Calculated properties

## BaPd(SO4)2 (C2/m)
r2SCAN results
mean on site force constant (Ba): 81 N/m
mean on site force constant (Pd): 332 N/m
mean on site force constant (S): 1196 N/m
mean on site force constant (O): 362 N/m

## Li2FeSiO4 (P21/c)
r2SCAN+U results
mean on site force constant (Li): 82 N/m
mean on site force constant (Fe): 180 N/m
mean on site force constant (Si): 723 N/m
mean on site force constant (O): 283 N/m

## CrP2S6 (R3)
r2SCAN+rVV10 results
mean on site force constant (Cr): 147 N/m
mean on site force constant (P): 314 N/m
mean on site force constant (S): 141 N/m

## GeAs4Se8 (F-43m)
r2SCAN+rVV10 results
mean on site force constant (Ge): 181 N/m
mean on site force constant (As): 96 N/m
mean on site force constant (Se): 94 N/m

## LaGe (lanthanum monogermanide) (Cmcm)
r2SCAN results
mean on site force constant (La): 91 N/m
mean on site force constant (Ge): 78 N/m

## Co2AlSi2 (P-3m1)
r2SCAN results
mean on site force constant (Co): 220 N/m
mean on site force constant (Al): 191 N/m
mean on site force constant (Si): 172 N/m

## Na3ScBr6 (P-31c)
r2SCAN+rVV10 results
mean on site force constant (Na): 32 N/m
mean on site force constant (Sc): 136 N/m
mean on site force constant (Br): 55 N/m

## Ni20Ga3B6 (Fm-3m)
r2SCAN results
mean on site force constant (Ni): 184 N/m
mean on site force constant (Ga): 122 N/m
mean on site force constant (B): 174 N/m

## Sr3GaP3 (Cmce)
r2SCAN+rVV10 results
mean on site force constant (Sr): 73 N/m
mean on site force constant (Ga): 152 N/m
mean on site force constant (P): 101 N/m

## Pd5TlAs (P4/mmm)
r2SCAN results
mean on site force constant (Pd): 113 N/m
mean on site force constant (Tl): 114 N/m
mean on site force constant (As): 170 N/m

## Ba3Ho2Cu2PtO10 (C2/m)
r2SCAN results
mean on site force constant (Ba): 106 N/m
mean on site force constant (Ho): 234 N/m
mean on site force constant (Cu): 203 N/m
mean on site force constant (Pt): 713 N/m
mean on site force constant (O): 166 N/m

## MnHfBr6 (P-31c)
r2SCAN+U+rVV10 results
mean on site force constant (Mn): 74 N/m
mean on site force constant (Hf): 192 N/m
mean on site force constant (Br): 76 N/m